First-principles data

Crystal & Case & Method & Remark & Result \\
\hline
amorphous SiO2 with 4.1 OH per nm² & reaction O-H* + RuCpEt(CO)2 → O-Ru(C5H5)(CO)2* + C2H6 (RuCpEt(CO)2 = dicarbonyl(cyclopentadienyl)(ethyl)ruthenium) at a full inhibitor layer of acetic acid (bound by AcOH + OH* → C2H3O2* + H2O; 3.4 per nm²), 1.45 nm² cell & optB88-vdW//r2SCAN+rVV10 & not checked against measurements; a higher saddle may lie on the way; a spectator ligand has slipped on or left its metal; an unconfirmed saddle; one patch of a glass that a learned potential made; the slab has a lower form & TS energy relative to separated reactants 2.27 eV; activation barrier relative to the adsorbed state 3.22 eV; ΔE$_{TS}$ = E$_{TS}$(with inhibitor) − E$_{TS}$(without inhibitor), best site on each surface 2.43 eV \\
hydroxylated ($\bar{1}$11) surface of monoclinic HfO$_{2}$ with terminal and bridging OH coverages of 2.3 and 2.3 nm⁻², respectively & MoOCl4 adsorbed, lateral cell area: 1.31 nm² & r2SCAN+rVV10 & includes a surface proton's move; the adsorbed molecule has a nearly broken bond & nearest-neighbor distance from the molecule's Mo to surface O 1.83 angstrom; nearest-neighbor distance from the molecule's Cl to surface Hf 2.56 angstrom; nearest-neighbor distance from the molecule's Cl to surface H 2.17 angstrom; Δd$_{max}$(Mo–Cl)/d$_{0}$ upon adsorption 20 %; Bader net charge of the adsorbate -0.43 e \\
bare Pt(111) & reaction [C2H3O2]* + Hf(NMe2)4 → NMe2* + [C2H3O2]Hf(NMe2)3* (Hf(NMe2)4 = tetrakis(dimethylamido)hafnium) at a full inhibitor layer of acetic acid (bound by AcOH → C2H3O2* + ½ H2; 7.2 per nm²), less one molecule per cell,, 1.67 nm² cell & optB88-vdW//r2SCAN+rVV10 & not checked against measurements; from a constrained structure, not a true saddle & TS energy relative to separated reactants 2.22 eV; activation barrier relative to the adsorbed state 3.76 eV \\
Si(100)-(2×1), with one NH2 and one H on each dimer, and every NH2 on the same side of the row & reaction [C4H9S]* + MoCl5 → Cl* + [C4H9S]MoCl4 at a full inhibitor layer of butanethiol (bound by BuSH + NH2* → C4H9S* + NH3; 3.4 per nm²), less one molecule per cell,, 1.18 nm² cell, gas at 10 Pa & transition-state theory on r2SCAN+rVV10 & not checked against measurements; an unconfirmed saddle; with estimated vibrations & base-10 logarithm of the per-site net rate in s⁻¹ at 250 °C, assuming no competing reactions -1.1; base-10 logarithm of the per-site net rate in s⁻¹ at 400 °C, assuming no competing reactions -1.0; base-10 logarithm of the per-site net rate in s⁻¹ at 550 °C, assuming no competing reactions -0.9 \\
amorphous Al2O3 with 7.2 OH per nm², carrying the product of O-H* + Ru(acac)2(CO)2 → O-Ru(acac)(CO)2* + Hacac & H2 adsorbed, 2.22 nm² supercell, gas pressure 10 Pa & transition-state theory on HSE06-D3(BJ)//r2SCAN+rVV10 & not checked against measurements; one patch of a glass that a learned potential made; the slab has a lower form & log10 of the equilibrium fractional coverage by the intact molecule at 250 °C, ignoring reactions -4.5 \\
bare W(110) & reaction Hf(NMe2)4 → Hf(NMe2)3* + NMe2* (Hf(NMe2)4 = tetrakis(dimethylamido)hafnium) at a full inhibitor layer of phenol (bound by phenol → C6H5O* + ½ H2; 2.7 per nm²), 1.48 nm² cell & rev-vdW-DF2//r2SCAN+rVV10 & not checked against measurements & TS energy relative to separated reactants 0.61 eV; activation barrier relative to the adsorbed state 1.46 eV; ΔE$_{TS}$ = E$_{TS}$(with inhibitor) − E$_{TS}$(without inhibitor), best site on each surface 3.61 eV; energy of the adsorbed products relative to the separated reactants -0.29 eV \\
bare (100) face of TiN & trimethylindium adsorbed on a full inhibitor layer of aniline (bound by aniline → C6H6N* + ½ H2; 4.5 per nm²), less one molecule per cell,, lateral cell area: 1.78 nm² & transition-state theory on r2SCAN+rVV10 & not checked against measurements; with estimated vibrations & Arrhenius desorption activation energy of the intact molecule at 250 °C 0.99 eV; log10(ν$_{des}$ / s⁻¹) for desorption of the intact molecule at 250 °C 18.3; log10 of the molecular desorption rate constant in s⁻¹ at 150 °C 6.5; log10 of the molecular desorption rate constant in s⁻¹ at 250 °C 8.8; log10 of the molecular desorption rate constant in s⁻¹ at 350 °C 10.3 \\
clean Ru(0001) surface & reaction MoO2(acac)2 → MoO(acac)2* + O* (MoO2(acac)2 = bis(acetylacetonato)dioxomolybdenum), lateral cell area: 1.57 nm² & optB88-vdW//r2SCAN+rVV10 & r2SCAN+rVV10 missed its lab check on barriers; an unconfirmed saddle & TS energy relative to separated reactants -2.97 eV \\
clean Cu(111) surface & reaction [C4H9S]* + SiH2(NEt2)2 → NEt2* + [C4H9S]SiH2(NEt2) (SiH2(NEt2)2 = bis(diethylamino)silane) at a full inhibitor layer of butanethiol (bound by BuSH → C4H9S* + ½ H2; 6.1 per nm²), less one molecule per cell,, 1.48 nm² supercell, gas pressure 10 Pa & transition-state theory on rev-vdW-DF2//r2SCAN+rVV10 & not checked against measurements; from a constrained structure, not a true saddle; with estimated vibrations & log10 of the rate constant from the adsorbed state in s⁻¹ at 250 °C -25.3 \\
clean Mo(110) surface & reaction MoCl5 → MoCl4* + Cl* at a full inhibitor layer of FC6H4NH2 (bound by FC6H4NH2 → C6H5NF* + ½ H2; 2.6 per nm²), 1.54 nm² supercell, gas pressure 10 Pa & transition-state theory on r2SCAN+rVV10 & not checked against measurements; from a constrained structure, not a true saddle; other bonds change too; the adsorbed precursor is ionized, so this holds only at about one per cell; the inhibitors move aside, over an unknown barrier; with estimated vibrations & base-10 logarithm of the per-site net rate in s⁻¹ at 250 °C, assuming no competing reactions 4.1; base-10 logarithm of the per-site net rate in s⁻¹ at 400 °C, assuming no competing reactions 4.1; base-10 logarithm of the per-site net rate in s⁻¹ at 550 °C, assuming no competing reactions 3.7 \\
hydroxylated monoclinic ZrO$_{2}$ ($\bar{1}$11) surface with a bridging OH density of 4.5 nm⁻² & reaction Ru(tmm)(CO)3 → Ru(tmm)(CO)2* + CO (Ru(tmm)(CO)3 = tricarbonyl(trimethylenemethane)ruthenium) at a full inhibitor layer of ethanol (bound by EtOH + OH* → C2H5O* + H2O; 4.5 per nm²), less one molecule per cell,, lateral cell area: 1.33 nm² & r2SCAN+rVV10 & not checked against measurements; a spectator ligand has slipped on or left its metal & overall reaction energy, separated reactants to separated products 1.56 eV \\
amorphous Si3N4 with 4.3 NH2 and 4.3 NH per nm², carrying the product of N-H* + CoCp2 → N-Co(C5H5)* + CpH & reaction Co(C5H5)* + H2 → CoH* + CpH, 1.16 nm² supercell, gas pressure 10 Pa & transition-state theory on optB88-vdW//r2SCAN+rVV10 & not checked against measurements; a bond of the adsorbed molecule is much longer than in the gas; includes a rearrangement of the surface; its edge-sharing tetrahedra may be unusually reactive; one patch of a glass that a learned potential made; the precursor's own reaction is doubtful; the reference surface relaxed to a lower form; the slab has a lower form & base-10 logarithm of the per-site net rate in s⁻¹ at 150 °C, assuming no competing reactions -11.2; base-10 logarithm of the per-site net rate in s⁻¹ at 250 °C, assuming no competing reactions -7.7; base-10 logarithm of the per-site net rate in s⁻¹ at 350 °C, assuming no competing reactions -5.3; base-10 logarithm of the per-site net rate in s⁻¹ at 450 °C, assuming no competing reactions -3.7 \\
model native oxide of W (amorphous WO$_{3}$, 4.1 OH per nm²) bearing O-MoOF$_{3}$* from O-H* + MoOF$_{4}$ → O-MoOF$_{3}$* + HF & H2 adsorbed, 1.46 nm² supercell, gas pressure 10 Pa & transition-state theory on ωB97M-V//r2SCAN+rVV10 & not checked against measurements; one patch of a glass that a learned potential made; the precursor's own reaction is doubtful & log10 of the equilibrium fractional coverage by the intact molecule at 250 °C, ignoring reactions -7.9 \\
amorphous MoO$_{3}$ with 4.1 OH/nm² (model of the native oxide on Mo) & reaction Ru(cymene)(chd) → Ru(cymene)* + chd (Ru(cymene)(chd) = (1,3-cyclohexadiene)(p-cymene)ruthenium), 1.46 nm² supercell, gas pressure 10 Pa & transition-state theory on HSE06-D3(BJ)//r2SCAN+rVV10 & r2SCAN+rVV10 missed its lab check on sticking probabilities; a lower path may exist; an upper limit; from a constrained structure, not a true saddle; its electronic state is in doubt; one patch of a glass that a learned potential made; with estimated vibrations & base-10 logarithm of the per-site net rate in s⁻¹ at 150 °C, assuming no competing reactions -10.5; base-10 logarithm of the per-site net rate in s⁻¹ at 250 °C, assuming no competing reactions -6.2; base-10 logarithm of the per-site net rate in s⁻¹ at 350 °C, assuming no competing reactions -4.7; base-10 logarithm of the per-site net rate in s⁻¹ at 450 °C, assuming no competing reactions -4.3 \\
Ru(0001) surface covered by disordered RuO$_{2}$ with 3.8 OH/nm² (Ru native-oxide model) & trimethylaluminium adsorbed, lateral cell area: 1.57 nm² & RPBE//r2SCAN+rVV10 & not checked against measurements; a lower, reacted state exists; includes a change of the surface's moments; includes a rearrangement of the surface; its electronic state is in doubt; one patch of a glass that a learned potential made & E$_{ads}$ of the molecule (negative = bound) -0.36 eV \\